Simulation summary

| Formula | Case | Functional | Remark | IR intensity per cell with the field normal to the surface [km/mol] |
|---|---|---|---|---|
| alpha-cristobalite SiO2 (101) surface carrying 4.9 × 10¹⁴ single silanols/cm² | band of the torsion of OH bonded to Si (one mode per cell) at the reacting site before the step Hf-O-H* + HfCl4 → Hf-O-HfCl3* + HCl (earlier: HfCl4 binds at O-H and loses Cl as HCl, then H2O replaces the grafted group's Cl with OH, releasing HCl (three times)), 1.6 nm² per periodic cell | PBEsol | not checked against measurements | 13 |